Calculated properties

compound  space group  case  theory  bulk modulus [GPa]
Zn3MnO4  Pmmm  -  DFT-PBEsol  181
Y2Sb2Te3  R-3m  -  rVV10  23
cubic InNiCuMg  F-43m  -  PET-OMat-S (machine-learned potential)  96
RbAuTeSe2  C2/c  on the lattice of CsAuTeSe2  DFT-r2SCAN  8
Ga8N3As4Sb  P3m1  -  MACE-MPA-0 (machine-learned potential)  67
Hg3ZnSe4  Amm2  -  DFT-PBEsol  54
trigonal InAl5As3Bi3  P3m1  -  MACE-MPA-0 (machine-learned potential)  50
tetragonal V2LaSi2C  P4/mmm  -  PET-MAD-S 1.6 (machine-learned potential)  129